{"compound": "AgZnGaTe3", "space_group": "I-42d", "method": "r²SCAN+rVV10", "density ρ [g cm⁻³]": 5.89, "energy relative to competing phases [meV atom⁻¹]": 10, "cohesive energy per atom [eV per atom]": 2.94}
{"compound": "Zr2GeTe", "space_group": "R3m", "method": "DFT (r2SCAN)", "density ρ [g cm⁻³]": 7.01, "energy relative to competing phases [meV atom⁻¹]": 24, "cohesive energy per atom [eV per atom]": 5.35, "Fermi-level density of states [per eV per atom]": 0.10}
{"compound": "Lu3Te4", "space_group": "Cmmm", "method": "DFT (r2SCAN)", "density ρ [g cm⁻³]": 7.93, "energy relative to competing phases [meV atom⁻¹]": -15, "cohesive energy per atom [eV per atom]": 4.65, "Fermi-level density of states [per eV per atom]": 0.27}
{"compound": "Sc3Au", "space_group": "Cmcm", "method": "DFT-PBEsol", "density ρ [g cm⁻³]": 6.37, "energy relative to competing phases [meV atom⁻¹]": 74, "Fermi-level density of states [per eV per atom]": 1.42}
{"compound": "cubic Laves phase HfMo2", "method": "r²SCAN+rVV10", "density ρ [g cm⁻³]": 11.52, "energy relative to competing phases [meV atom⁻¹]": -111, "cohesive energy per atom [eV per atom]": 6.39, "Fermi-level density of states [per eV per atom]": 0.47, "measured": "HfMo2 (phase not stated): density 11.5 g/cm³ (approximate)"}
{"compound": "Th2Ga4Al3", "space_group": "Cmce", "method": "DFT (r2SCAN)", "density ρ [g cm⁻³]": 7.59, "energy relative to competing phases [meV atom⁻¹]": 28, "cohesive energy per atom [eV per atom]": 4.25, "Fermi-level density of states [per eV per atom]": 0.40}
{"compound": "NaCrF4", "space_group": "P2_1/c", "method": "r²SCAN+U", "density ρ [g cm⁻³]": 3.37, "energy relative to competing phases [meV atom⁻¹]": -8}
{"compound": "AgCd2InS4", "space_group": "Cm", "method": "r²SCAN+rVV10", "density ρ [g cm⁻³]": 4.85, "energy relative to competing phases [meV atom⁻¹]": 27, "cohesive energy per atom [eV per atom]": 3.23}
{"compound": "A-site-ordered spinel LiInCr4S8", "method": "DFT (r2SCAN)", "density ρ [g cm⁻³]": 3.68, "energy relative to competing phases [meV atom⁻¹]": -31, "cohesive energy per atom [eV per atom]": 4.07}
{"compound": "Hf2ZnC", "space_group": "P63/mmc", "method": "DFT (r2SCAN)", "density ρ [g cm⁻³]": 11.07, "energy relative to competing phases [meV atom⁻¹]": 99, "cohesive energy per atom [eV per atom]": 6.06, "Fermi-level density of states [per eV per atom]": 0.43}
{"compound": "Fe8Si", "space_group": "I4/mmm", "method": "DFT (r2SCAN)", "density ρ [g cm⁻³]": 7.55, "energy relative to competing phases [meV atom⁻¹]": 40, "cohesive energy per atom [eV per atom]": 4.74, "Fermi-level density of states [per eV per atom]": 0.72}
{"compound": "K2UO4", "space_group": "I4/mmm", "method": "DFT (r2SCAN)", "density ρ [g cm⁻³]": 5.08, "energy relative to competing phases [meV atom⁻¹]": -65, "cohesive energy per atom [eV per atom]": 5.50}
{"compound": "Sm2Al3Ge4", "space_group": "Cmce", "method": "DFT (r2SCAN)", "density ρ [g cm⁻³]": 6.29, "energy relative to competing phases [meV atom⁻¹]": 53, "Fermi-level density of states [per eV per atom]": 0.23}
{"compound": "CuAlSeS", "space_group": "I2_12_12_1", "method": "r²SCAN+rVV10", "density ρ [g cm⁻³]": 4.25, "energy relative to competing phases [meV atom⁻¹]": 9, "cohesive energy per atom [eV per atom]": 4.25}
{"compound": "Ca3GaAs3", "space_group": "Pnma", "method": "DFT (r2SCAN)", "density ρ [g cm⁻³]": 4.02, "energy relative to competing phases [meV atom⁻¹]": -22, "cohesive energy per atom [eV per atom]": 3.73, "measured": "density 4.02 g/cm³ (orthorhombic, calculated from X-ray cell)"}
{"compound": "Ta2VC3", "space_group": "P-3m1", "method": "DFT (r2SCAN)", "density ρ [g cm⁻³]": 11.85, "energy relative to competing phases [meV atom⁻¹]": 48, "cohesive energy per atom [eV per atom]": 7.85, "Fermi-level density of states [per eV per atom]": 0.31}
{"compound": "PdBe2", "space_group": "Fddd", "method": "DFT (r2SCAN)", "density ρ [g cm⁻³]": 6.69, "energy relative to competing phases [meV atom⁻¹]": 33, "cohesive energy per atom [eV per atom]": 4.31, "Fermi-level density of states [per eV per atom]": 0.21}
{"compound": "Sr14Sn3As12", "space_group": "R3", "method": "DFT (r2SCAN)", "density ρ [g cm⁻³]": 4.77, "energy relative to competing phases [meV atom⁻¹]": -22, "cohesive energy per atom [eV per atom]": 3.61}
{"compound": "delafossite LuAgO2", "space_group": "R-3m", "method": "DFT (r2SCAN)", "density ρ [g cm⁻³]": 8.38, "energy relative to competing phases [meV atom⁻¹]": -4, "cohesive energy per atom [eV per atom]": 5.69}
{"compound": "zircon-type TmVO4", "method": "DFT (r2SCAN)", "density ρ [g cm⁻³]": 6.14, "energy relative to competing phases [meV atom⁻¹]": -149}
{"compound": "Dy2Hg3", "space_group": "P2_1/m", "method": "DFT (r2SCAN)", "density ρ [g cm⁻³]": 12.57, "energy relative to competing phases [meV atom⁻¹]": 52, "Fermi-level density of states [per eV per atom]": 0.41}
{"compound": "CaLa2In3", "space_group": "P4/mmm", "method": "DFT (r2SCAN)", "density ρ [g cm⁻³]": 6.09, "energy relative to competing phases [meV atom⁻¹]": 16, "cohesive energy per atom [eV per atom]": 3.48, "Fermi-level density of states [per eV per atom]": 0.74}
{"compound": "NiIrB", "space_group": "Fdd2", "method": "DFT (r2SCAN)", "density ρ [g cm⁻³]": 13.02, "energy relative to competing phases [meV atom⁻¹]": 24, "cohesive energy per atom [eV per atom]": 6.21, "Fermi-level density of states [per eV per atom]": 0.57}
{"compound": "CaMgSn", "space_group": "Pnma", "method": "DFT (r2SCAN)", "density ρ [g cm⁻³]": 3.77, "energy relative to competing phases [meV atom⁻¹]": -90, "cohesive energy per atom [eV per atom]": 2.99, "Fermi-level density of states [per eV per atom]": 0.04}
{"compound": "Ho6PuO12", "space_group": "R-3", "method": "DFT (r2SCAN)", "density ρ [g cm⁻³]": 9.10, "energy relative to competing phases [meV atom⁻¹]": -26}
{"compound": "Hg2ZnS3", "space_group": "Cmc2_1", "method": "r²SCAN+rVV10", "density ρ [g cm⁻³]": 6.70, "energy relative to competing phases [meV atom⁻¹]": 32, "cohesive energy per atom [eV per atom]": 2.52}
{"compound": "Fe5Ni2", "space_group": "I4/mmm", "method": "DFT (r2SCAN)", "density ρ [g cm⁻³]": 8.22, "energy relative to competing phases [meV atom⁻¹]": 46, "cohesive energy per atom [eV per atom]": 4.68, "Fermi-level density of states [per eV per atom]": 0.82}
{"compound": "LaMo2O6", "space_group": "P2_1", "method": "r²SCAN+U", "density ρ [g cm⁻³]": 5.64, "energy relative to competing phases [meV atom⁻¹]": 71}
{"compound": "AlTaO4", "space_group": "C2/m", "method": "DFT (r2SCAN)", "density ρ [g cm⁻³]": 6.41, "energy relative to competing phases [meV atom⁻¹]": 7, "cohesive energy per atom [eV per atom]": 7.02, "measured": "AlTaO4 (alumotantite, Pbcn): density 7.47 g/cm³"}
{"compound": "Sc2Cu3Al5", "space_group": "Cmc2_1", "method": "DFT (r2SCAN)", "density ρ [g cm⁻³]": 4.37, "energy relative to competing phases [meV atom⁻¹]": 20, "cohesive energy per atom [eV per atom]": 4.20, "Fermi-level density of states [per eV per atom]": 0.37}
{"compound": "Au2InGa2", "space_group": "P63/mmc", "method": "r²SCAN+rVV10", "density ρ [g cm⁻³]": 10.85, "energy relative to competing phases [meV atom⁻¹]": -14, "cohesive energy per atom [eV per atom]": 3.52, "Fermi-level density of states [per eV per atom]": 0.31}
{"compound": "rhombohedral C60 polymer (C)", "space_group": "R-3m", "method": "r²SCAN+rVV10", "density ρ [g cm⁻³]": 2.02, "energy relative to competing phases [meV atom⁻¹]": 436, "cohesive energy per atom [eV per atom]": 7.27, "measured": "C (diamond, Fd-3m): cohesive energy 171 kcal/mol, or 7.42 eV per atom (heat of sublimation); C (lonsdaleite (hexagonal diamond), P63/mmc): density 3.51 g/cm³ (calculated density)"}